First-principles data

AgAlCr₄S₈ (F4̄3m, #216) | r²SCAN | elastic modulus c11: 133 GPa | elastic modulus c12: 71.5 GPa | elastic modulus c44: 43.0 GPa
titanium(IV) iodate (P1̄, #2) | r²SCAN | elastic modulus c45: 8.6 GPa | elastic modulus c46: 8.8 GPa | elastic modulus c56: -7.5 GPa
Y₂AgSe (Cmcm, #63) | r²SCAN | elastic modulus c44: 36.3 GPa | elastic modulus c55: 58.1 GPa | elastic modulus c66: 17.7 GPa
GdCuO2 (R-3m) | r²SCAN | elastic modulus c11: 182 GPa | elastic modulus c12: 68.8 GPa | elastic modulus c13: 91.8 GPa | elastic modulus c33: 265 GPa | elastic modulus c44: 12.6 GPa | elastic modulus c14: -2.2 GPa
La₂MnFeO₆ (P1̄, #2) | r2SCAN+U | elastic modulus c44: 67.9 GPa | elastic modulus c55: 57.9 GPa | elastic modulus c66: 57.7 GPa | elastic modulus c14: -7.9 GPa | elastic modulus c15: -22.3 GPa | elastic modulus c16: 22.7 GPa
SrY₂IrO₆ (P2₁/c, #14) | r²SCAN | elastic modulus c11: 228 GPa | elastic modulus c12: 113 GPa | elastic modulus c13: 79.9 GPa | elastic modulus c22: 283 GPa | elastic modulus c23: 75.5 GPa | elastic modulus c33: 130 GPa
C₁₀H₈Br₂CdCl₂N₂ (P2₁/c, #14) | r2SCAN+rVV10 | elastic modulus c46: 3.8 GPa
C2H3O7PU (P21/c) | r2SCAN+rVV10 | elastic modulus c11: 144 GPa | elastic modulus c12: 37.5 GPa | elastic modulus c13: 12.9 GPa | elastic modulus c22: 131 GPa | elastic modulus c23: 8.2 GPa | elastic modulus c33: 29.9 GPa
Ta₃Nb₄W₂ (C2/m, #12) | r²SCAN | elastic modulus c44: 43.8 GPa | elastic modulus c55: 72.6 GPa | elastic modulus c66: 35.7 GPa | elastic modulus c15: 0.3 GPa | elastic modulus c25: 1.3 GPa | elastic modulus c35: -0.8 GPa
CaFe2Al2B (P4/mmm) | r²SCAN | elastic modulus c11: 234 GPa | elastic modulus c12: 14.8 GPa | elastic modulus c13: 35.7 GPa | elastic modulus c33: 172 GPa | elastic modulus c44: 71.8 GPa | elastic modulus c66: 50.0 GPa
La₂CoGaO₆ (R3̄, #148) | r2SCAN+U | elastic modulus c11: 282 GPa | elastic modulus c12: 160 GPa | elastic modulus c13: 131 GPa | elastic modulus c33: 346 GPa | elastic modulus c44: 91.6 GPa | elastic modulus c14: 25.9 GPa
Co₅CrO₁₂ (P1̄, #2) | r2SCAN+U+rVV10 | elastic modulus c11: 318 GPa | elastic modulus c12: 104 GPa | elastic modulus c13: 20.0 GPa | elastic modulus c22: 346 GPa | elastic modulus c23: 21.9 GPa | elastic modulus c33: 49.6 GPa
W₄Mo (I4/m, #87) | r²SCAN | elastic modulus c11: 523 GPa | elastic modulus c12: 216 GPa | elastic modulus c13: 195 GPa | elastic modulus c33: 543 GPa | elastic modulus c44: 141 GPa | elastic modulus c66: 162 GPa
D022 TaGa₃ | r²SCAN | elastic modulus c11: 266 GPa | elastic modulus c12: 110 GPa | elastic modulus c13: 65.7 GPa | elastic modulus c33: 280 GPa | elastic modulus c44: 81.3 GPa | elastic modulus c66: 124 GPa
Li2TiSiO5 (P4/nmm) | r²SCAN | elastic modulus c11: 266 GPa | elastic modulus c12: 70.0 GPa | elastic modulus c13: 78.9 GPa | elastic modulus c33: 117 GPa | elastic modulus c44: 73.1 GPa | elastic modulus c66: 77.2 GPa
Fe4Rh2Ir3 (C2/m) | r²SCAN | elastic modulus c46: -7.4 GPa
Ni₂Pt₄Cu₃ (C2/m, #12) | r²SCAN | elastic modulus c46: -2.2 GPa
NbRuB (Pmma, #51) | r²SCAN | elastic modulus c44: 205 GPa | elastic modulus c55: 172 GPa | elastic modulus c66: 192 GPa
ZrNbBi (I4/mmm, #139) | r²SCAN | elastic modulus c11: 120 GPa | elastic modulus c12: 110 GPa | elastic modulus c13: 82.3 GPa | elastic modulus c33: 229 GPa | elastic modulus c44: 23.1 GPa | elastic modulus c66: 105 GPa
Cs₂Li₂TiTe₄ (C222, #21) | r2SCAN+rVV10 | elastic modulus c44: 11.3 GPa | elastic modulus c55: 8.1 GPa | elastic modulus c66: 11.3 GPa
Co₆OF₁₁ (Amm2, #38) | r2SCAN+U | elastic modulus c11: 208 GPa | elastic modulus c12: 90.7 GPa | elastic modulus c13: 96.9 GPa | elastic modulus c22: 205 GPa | elastic modulus c23: 28.6 GPa | elastic modulus c33: 231 GPa
Sc2WMoC3 (Cm) | r²SCAN | elastic modulus c11: 298 GPa | elastic modulus c12: 81.7 GPa | elastic modulus c13: 146 GPa | elastic modulus c22: 345 GPa | elastic modulus c23: 78.9 GPa | elastic modulus c33: 423 GPa
La₂IrZn (Amm2, #38) | r²SCAN | elastic modulus c44: 14.9 GPa | elastic modulus c55: 2.1 GPa | elastic modulus c66: 19.9 GPa
NbV₆Mo₅ (Cmmm, #65) | r²SCAN | elastic modulus c44: 27.3 GPa | elastic modulus c55: 23.8 GPa | elastic modulus c66: 98.3 GPa